Simulation summary

Task: estimate the ωB97M-V//PBE0-D3(BJ) result for the gas-phase reaction BCl2(NHtBu) → BCl2 + NHtBu (remark: not checked against measurements).
Answer: bond dissociation enthalpy at 298 K 549.5 kJ/mol, Gibbs energy of reaction at 298 K and 1 bar 490 kJ/mol, Gibbs energy of reaction at 500 K and 1 bar 449 kJ/mol and Gibbs energy of reaction at 700 K and 1 bar 408 kJ/mol

Task: estimate the ωB97M(2)//PBE0-D3(BJ) result for the gas-phase reaction TaF4(OSiMe3) → TaF4 + OSiMe3 (remark: not checked against measurements).
Answer: bond dissociation enthalpy at 298 K 530.6 kJ/mol

Q: What does ωB97M-V//PBE0-D3(BJ) give for the gas-phase reaction SiH3(nBu) → SiH3 + nBu?
A: The bond dissociation enthalpy at 298 K is 360.5 kJ/mol, the Gibbs energy of reaction at 298 K and 1 bar is 307 kJ/mol, the Gibbs energy of reaction at 500 K and 1 bar is 271 kJ/mol and the Gibbs energy of reaction at 700 K and 1 bar is 234 kJ/mol.

Task: estimate the ωB97M-V//PBE0-D3(BJ) result for the gas-phase reaction GeMe(NMe2)3 → Ge(NMe2)3 + Me.
Answer: bond dissociation enthalpy at 298 K 321.5 kJ/mol, Gibbs energy of reaction at 298 K and 1 bar 273 kJ/mol, Gibbs energy of reaction at 500 K and 1 bar 239 kJ/mol and Gibbs energy of reaction at 700 K and 1 bar 206 kJ/mol

Task: estimate the PBE0-D3(BJ) result for the gas-phase reaction Al(NH2)(NMe2)2 → Al(NH2)(NMe2) + NMe2 (remark: not checked against measurements).
Answer: bond dissociation enthalpy at 298 K 361.1 kJ/mol and reaction entropy at 298 K and 1 bar 197 J/(mol K)

Q: What does CCSD(T)//PBE0-D3(BJ) give for the gas-phase reaction SnBr → Sn + Br (remark: spin-orbit coupling is treated only roughly)?
A: The bond dissociation enthalpy at 298 K is 305.6 kJ/mol.

Q: What does ωB97M(2)//PBE0-D3(BJ) give for the gas-phase reaction CuCl(CNMe) → CuCl + CNMe (CNMe: methyl isocyanide) (remark: this method missed its lab check)?
A: The bond dissociation enthalpy at 298 K is 242.0 kJ/mol.

Task: estimate the PBE0-D3(BJ) result for the gas-phase reaction InMe2Cl → InMeCl + Me (remark: not checked against measurements).
Answer: bond dissociation enthalpy at 298 K 252.3 kJ/mol and reaction entropy at 298 K and 1 bar 155 J/(mol K)

Task: estimate the PBE0-D3(BJ) result for the gas-phase reaction GeH2I2 → GeH2I + I.
Answer: bond dissociation enthalpy at 298 K 260.9 kJ/mol and reaction entropy at 298 K and 1 bar 138 J/(mol K)

Task: estimate the ωB97M(2)//PBE0-D3(BJ) result for the gas-phase reaction FeF2 → FeF + F (remark: a ground state's spin is unsure).
Answer: bond dissociation enthalpy at 298 K 551.3 kJ/mol

Q: What does CCSD(T)//PBE0-D3(BJ) give for the gas-phase reaction Mg(NH2)2 → Mg(NH2) + NH2 (remark: not checked against measurements)?
A: The bond dissociation enthalpy at 298 K is 352.3 kJ/mol.

Task: estimate the ωB97M(2)//PBE0-D3(BJ) result for the gas-phase reaction SiEt(OMe)3 → Si(OMe)3 + Et.
Answer: bond dissociation enthalpy at 298 K 393.9 kJ/mol

Q: What does ωB97M-V//PBE0-D3(BJ) give for the gas-phase reaction Si(CH2Ph)F3 → SiF3 + CH2Ph?
A: The bond dissociation enthalpy at 298 K is 372.5 kJ/mol, the Gibbs energy of reaction at 298 K and 1 bar is 319 kJ/mol, the Gibbs energy of reaction at 500 K and 1 bar is 281 kJ/mol and the Gibbs energy of reaction at 700 K and 1 bar is 242 kJ/mol.

Task: estimate the PBE0-D3(BJ) result for the gas-phase reaction TiF(NMe2)3 → Ti(NMe2)3 + F.
Answer: bond dissociation enthalpy at 298 K 600.5 kJ/mol and reaction entropy at 298 K and 1 bar 139 J/(mol K)

Task: estimate the ωB97M(2)//PBE0-D3(BJ) result for the gas-phase reaction GeCl3(OiPr) → GeCl2(OiPr) + Cl.
Answer: bond dissociation enthalpy at 298 K 383.3 kJ/mol

Q: What does ωB97M(2)//PBE0-D3(BJ) give for the gas-phase reaction Al(thd)3 → Al(thd)2 + thd (thd: 2,2,6,6-tetramethyl-3,5-heptanedionato) (remark: not checked against measurements; the program warned about an electronic state)?
A: The bond dissociation enthalpy at 298 K is 499.1 kJ/mol.

Q: What does PBE0-D3(BJ) give for the gas-phase reaction TiCp2Me2 → TiCpMe2 + Cp (remark: not checked against measurements)?
A: The bond dissociation enthalpy at 298 K is 310.0 kJ/mol and the reaction entropy at 298 K and 1 bar is 259 J/(mol K).

Task: estimate the PBE0-D3(BJ) result for the gas-phase reaction NbH5 → NbH4 + H (remark: not checked against measurements).
Answer: bond dissociation enthalpy at 298 K 225.6 kJ/mol and reaction entropy at 298 K and 1 bar 99 J/(mol K)

Q: What does ωB97M(2)//PBE0-D3(BJ) give for the gas-phase reaction Sn(OH)3 → Sn(OH)2 + OH (remark: not checked against measurements)?
A: The bond dissociation enthalpy at 298 K is 174.3 kJ/mol.

Q: What does ωB97M(2)//PBE0-D3(BJ) give for the gas-phase reaction Zn(CF3)2 → Zn(CF3) + CF3 (remark: the same calculation in ωB97M-V missed its lab check)?
A: The bond dissociation enthalpy at 298 K is 300.7 kJ/mol.

Task: estimate the ωB97M(2)//PBE0-D3(BJ) result for the gas-phase reaction Pt(C2H4)(CO)3 → Pt(CO)3 + C2H4 (remark: not checked against measurements).
Answer: bond dissociation enthalpy at 298 K 39.0 kJ/mol

Q: What does r²SCAN-D4//PBE0-D3(BJ) give for the gas-phase reaction Hf(NMe2)3(OtBu) → Hf(NMe2)2(OtBu) + NMe2 (remark: not checked against measurements)?
A: The bond dissociation enthalpy at 298 K is 362.6 kJ/mol.

Q: What does ωB97M-V//PBE0-D3(BJ) give for the gas-phase reaction SnH3(SH) → SnH3 + SH (remark: not checked against measurements)?
A: The bond dissociation enthalpy at 298 K is 305.2 kJ/mol, the Gibbs energy of reaction at 298 K and 1 bar is 265 kJ/mol, the Gibbs energy of reaction at 500 K and 1 bar is 238 kJ/mol and the Gibbs energy of reaction at 700 K and 1 bar is 210 kJ/mol.

Task: estimate the ωB97M(2)//PBE0-D3(BJ) result for the gas-phase reaction TaF4I → TaF4 + I.
Answer: bond dissociation enthalpy at 298 K 266.4 kJ/mol

Task: estimate the ωB97M(2)//PBE0-D3(BJ) result for the gas-phase reaction GaMe2(GeH3) → GaMe2 + GeH3 (remark: not checked against measurements).
Answer: bond dissociation enthalpy at 298 K 284.0 kJ/mol

Q: What does ωB97M(2)//PBE0-D3(BJ) give for the gas-phase reaction MoCl5(NEt2) → MoCl5 + NEt2 (remark: not checked against measurements)?
A: The bond dissociation enthalpy at 298 K is 153.3 kJ/mol.

Q: What does ωB97M(2)//PBE0-D3(BJ) give for the gas-phase reaction MoCl2(NH2)3 → MoCl(NH2)3 + Cl (remark: a ground state's spin is unsure)?
A: The bond dissociation enthalpy at 298 K is 333.8 kJ/mol.

Task: estimate the r²SCAN-D4//PBE0-D3(BJ) result for the gas-phase reaction GaCl3(PMe3) → GaCl3 + PMe3 (remark: this method missed its lab check).
Answer: bond dissociation enthalpy at 298 K 154.2 kJ/mol

Task: estimate the PBE0-D3(BJ) result for the gas-phase reaction Si(SiH3)(NMe2)3 → Si(SiH3)(NMe2)2 + NMe2 (remark: not checked against measurements).
Answer: bond dissociation enthalpy at 298 K 365.3 kJ/mol and reaction entropy at 298 K and 1 bar 201 J/(mol K)

Task: estimate the CCSD(T)//PBE0-D3(BJ) result for the gas-phase reaction Mg(NHtBu)2 → Mg(NHtBu) + NHtBu (remark: not checked against measurements).
Answer: bond dissociation enthalpy at 298 K 331.5 kJ/mol

Task: estimate the ωB97M-V//PBE0-D3(BJ) result for the gas-phase reaction Ga(nPr)Cl2 → GaCl2 + nPr (remark: not checked against measurements).
Answer: bond dissociation enthalpy at 298 K 301.8 kJ/mol, Gibbs energy of reaction at 298 K and 1 bar 247 kJ/mol, Gibbs energy of reaction at 500 K and 1 bar 208 kJ/mol and Gibbs energy of reaction at 700 K and 1 bar 170 kJ/mol

Q: What does ωB97M-V//PBE0-D3(BJ) give for the gas-phase reaction CH2I2 → CH2I + I?
A: The bond dissociation enthalpy at 298 K is 202.4 kJ/mol, the Gibbs energy of reaction at 298 K and 1 bar is 161 kJ/mol, the Gibbs energy of reaction at 500 K and 1 bar is 133 kJ/mol and the Gibbs energy of reaction at 700 K and 1 bar is 104 kJ/mol.